Calculated properties

According to DFT (LDA), TaHf2W3 (P4/mmm, no. 123) has a N(E) within ~0.2 eV of EF of 1.237 states/eV per atom. According to r²SCAN+D3(BJ)-ATM, Zr3TaC2N2 (R-3m, no. 166) (-1.5% (0001) biaxial strain) has a N(E) within ~0.2 eV of EF of 0.287 states/eV per atom, an E_strained − E_unstrained of 9.282 meV atom⁻¹ and a mean in-plane normal stress in the tension-positive convention of -8.416 GPa. At the DFT-r2SCAN level, Mg4Bi (P-3m1, no. 164) (remark: doubtful) shows a N(E) within ~0.2 eV of EF of 0.427 states/eV per atom. At the DFT-PBEsol level, VNi5 (F-43m, no. 216) shows a N(E) within ~0.2 eV of EF of 0.820 states/eV per atom, a Voigt–Reuss–Hill shear modulus of 115.2 GPa, a Hill-averaged Young's modulus of 296.3 GPa, an elastic constant C11 of 364.4 GPa, an elastic constant C12 of 164.9 GPa and an elastic constant C44 of 126.7 GPa. According to DFT (LDA), Ba2IrNiO6 (Fm-3m, no. 225) (+1% (001) biaxial strain) has a N(E) within ~0.2 eV of EF of 0.609 states/eV per atom, a spin polarization near EF of 25.49 % and a maximum atom-resolved spin moment of 1.553 Bohr magnetons. According to DFT (LDA), Mg3Ir2PtIn3 (P-62m, no. 189) has a N(E) within ~0.2 eV of EF of 0.437 states/eV per atom. According to SCAN, PdCu4Sn (F-43m, no. 216) has a N(E) within ~0.2 eV of EF of 0.474 states/eV per atom. According to DFT-PBEsol, ZnPt2In (Pmm2, no. 25) (+0.5% (010) biaxial strain) has a N(E) within ~0.2 eV of EF of 0.271 states/eV per atom, an average band velocity magnitude at EF of 10.40 10⁵ m/s, an E_strained − E_unstrained of 0.648 meV atom⁻¹ and a mean in-plane normal stress in the tension-positive convention of 1.190 GPa. According to DFT-PBEsol, MgSnTe2 (R-3m, no. 166) (P = 2 GPa) has a N(E) within ~0.2 eV of EF of 0.035 states/eV per atom. According to r²SCAN+SOC, Ti2S (P63/mmc) has a N(E) within ~0.2 eV of EF of 0.659 states/eV per atom. According to vdW-DF2, Mo2RuRh3Si2 (I4mm, no. 107) (-2.4% uniaxial strain parallel to [110]) has a N(E) within ~0.2 eV of EF of 0.455 states/eV per atom. At the MS2 level, YSi2Ge2 (P-3m1) shows a N(E) within ~0.2 eV of EF of 0.495 states/eV per atom.